First-principles data

Q: What does r2SCAN on r2SCAN+rVV10 geometries give for one triplet O2 molecule in amorphous-phase ZrSiO4 (most stable site in a single supercell, center 2.52 Å from the nearest unperturbed host atom, shortest guest–host distance d(O–O) = 2.63 Å) (remark: not checked against measurements; a learned potential made the glass; bonds of the glass change; the search can miss sites where the gas takes an electron or reacts)?
A: The solution energy (from the free gas, negative if bound) is 0.33 eV.

Task: estimate the RPBE result for Ta diffusion along the coincidence-site-lattice interface between Cu(111) and β-Si3N4(0001) (9:1 lattice match, 0° rotation, strains of -0.3% and -0.3% in Si3N4) (remark: the same calculation in r2SCAN missed its lab check; an idealized interface).
Answer: activation energy including any defect formation (along [-101]) 1.38 eV, activation energy including any defect formation (along [1-21]) 1.38 eV, activation energy in the easiest direction minus the bulk's -0.38 eV and activation energy in the easiest direction minus the bulk's, plus the segregation energy -1.15 eV

Task: estimate the ωB97M-V/SMD//B3LYP-D4 result for the third transition state (TS3) in the aqueous cleavage of the Si-Si bond of SiH2(SiH3)-SiH3, a cluster model of silicon, by OH⁻ (2 further explicit waters, etchant at 1 mol/L, associative path; at this point: H transfer).
Answer: intrinsic atomic orbital charge on the central Si 0.85 e and intrinsic atomic orbital charge on the leaving Si -0.02 e

Q: What does G0W0@ωB97X-D3(BJ)//ωB97X-D3(BJ) give for gaseous ZrCl3(NMe2) (name: trichloro(dimethylamido)zirconium) (remark: not checked against measurements)?
A: The binding energy of occupied level 7 (counted from the highest, with levels of like energy grouped) is 12.6 eV, the binding energy of occupied level 8 (counted from the highest, with levels of like energy grouped) is 12.8 eV, the binding energy of occupied level 9 (counted from the highest, with levels of like energy grouped) is 13.2 eV, the binding energy of occupied level 10 (counted from the highest, with levels of like energy grouped) is 14.1 eV, the binding energy of occupied level 11 (counted from the highest, with levels of like energy grouped) is 14.7 eV and the binding energy of occupied level 12 (counted from the highest, with levels of like energy grouped) is 16.0 eV.